clean rutile TiO2(110), ordered monolayer of the phosphonic acid C11H25O4P (R-PO(OH)2 → RPO3H* + H*, R = 11-hydroxyundecyl, H* on a surface anion) / rev-vdW-DF2 (remark: not checked against measurements; sensitive to the slab's thickness; a small difference, which magnifies errors; at one density or more, not every molecule is bonded to the surface; at one density or more, protons moved, so the layer isn't quite the equation's product) / reaction energy ΔE_r per molecule inserted into the monolayer (from 3.49 to 5.23 molecules/nm², negative if downhill): -1.8 eV
amorphous In-Zn-O with In:Zn = 5:1, O atom (bonded to 3 In and 1 Zn; 3.67 Å from the defect) at an O vacancy holding one H (charge +1; as H on metal; the missing O was bonded to 3 In; nearest metals In at 1.9 Å, In at 2.0 Å, In at 2.1 Å, Zn at 3.5 Å and In at 3.5 Å) / r2SCAN (remark: not checked against measurements; a learned potential made the glass; without the cell's charged background, about 0.2 eV higher per unit of positive charge; with the core hole its sign may differ) / initial-state O 1s binding energy relative to the average for oxygen in the defect-free film: -0.14 eV / defect-induced initial-state shift in the O 1s binding energy of the same atom: -0.21 eV